Calculations on NbCuGeSi in P4/nmm with r²SCAN yield an absorptive part of the interband relative permittivity at 3 eV of 18 and an absorptive part of the interband relative permittivity at 5 eV of 15.

With r²SCAN, we obtain for La8Ga2Al in Immm an absorptive part of the interband relative permittivity at 0.5 eV of 100, an absorptive part of the interband relative permittivity at 0.75 eV of 58, an absorptive part of the interband relative permittivity at 1 eV of 48, an absorptive part of the interband relative permittivity at 1.25 eV of 43, an absorptive part of the interband relative permittivity at 1.5 eV of 38 and an absorptive part of the interband relative permittivity at 2 eV of 24.

Calculations on Zr6In5Al in Immm with r²SCAN yield an absorptive part of the interband relative permittivity at 0.5 eV of 38, an absorptive part of the interband relative permittivity at 0.75 eV of 23, an absorptive part of the interband relative permittivity at 1 eV of 18, an absorptive part of the interband relative permittivity at 1.25 eV of 21, an absorptive part of the interband relative permittivity at 1.5 eV of 20 and an absorptive part of the interband relative permittivity at 2 eV of 16.

Calculations on FePdPt2 in P4/mmm with r²SCAN yield an absorptive part of the interband relative permittivity at 3 eV of 13 and an absorptive part of the interband relative permittivity at 5 eV of 5.5.

Calculations on Mg3In6Ga2 in I4/mmm with r²SCAN yield an absorptive part of the interband relative permittivity at 0.5 eV of 62, an absorptive part of the interband relative permittivity at 0.75 eV of 42, an absorptive part of the interband relative permittivity at 1 eV of 41, an absorptive part of the interband relative permittivity at 1.25 eV of 45, an absorptive part of the interband relative permittivity at 1.5 eV of 45 and an absorptive part of the interband relative permittivity at 2 eV of 40.

Calculations on CaCu2ZnGa in Imm2 with r²SCAN yield an absorptive part of the interband relative permittivity at 0.5 eV of 61, an absorptive part of the interband relative permittivity at 0.75 eV of 55, an absorptive part of the interband relative permittivity at 1 eV of 35, an absorptive part of the interband relative permittivity at 1.25 eV of 29, an absorptive part of the interband relative permittivity at 1.5 eV of 22 and an absorptive part of the interband relative permittivity at 2 eV of 13.

With r²SCAN, we obtain for LaNiBC in P4/nmm an absorptive part of the interband relative permittivity at 0.5 eV of 19, an absorptive part of the interband relative permittivity at 0.75 eV of 26, an absorptive part of the interband relative permittivity at 1 eV of 23, an absorptive part of the interband relative permittivity at 1.25 eV of 20, an absorptive part of the interband relative permittivity at 1.5 eV of 16 and an absorptive part of the interband relative permittivity at 2 eV of 16.

With r²SCAN, we obtain for Y3Ag2Ga3 in Cmcm an absorptive part of the interband relative permittivity at 0.5 eV of 65, an absorptive part of the interband relative permittivity at 0.75 eV of 50, an absorptive part of the interband relative permittivity at 1 eV of 39, an absorptive part of the interband relative permittivity at 1.25 eV of 27, an absorptive part of the interband relative permittivity at 1.5 eV of 20 and an absorptive part of the interband relative permittivity at 2 eV of 13.